Calculated properties

Pb2MnWO6 [Fm-3m] by r2SCAN+U => maximum atomic magnetic moment μ_max 4.19 μB, μ_0M_s 0.00 T, energy change from FM to the most stable non-FM ordering -10 meV per magnetic atom
Ca4GaSi3 [Pmm2] by r2SCAN+rVV10 => elastic shear modulus 42 GPa, modulus of elasticity 100 GPa
AgZn2InTe4 [I-4], temperature: 300 by Boltzmann equation in r2SCAN => BTE-calculated mean phonon thermal conductivity κph at room temperature using the r²SCAN functional 3.82 W/(m K), lowest directional κL at room temperature (r2SCAN) 3.77 W/(m K), lattice thermal conductivity anisotropy κ_max/κ_min at room temperature (r2SCAN) 1.02, r2SCAN average phonon linewidth-to-frequency ratio at room temperature 1.6 %, proportion of κL due to wave-like phonon tunnelling at room temperature (Boltzmann equation, r2SCAN) 2.24 %
α-ThSi2-type LaGe2 [I41/amd] by r²SCAN => E_f -0.7 eV per atom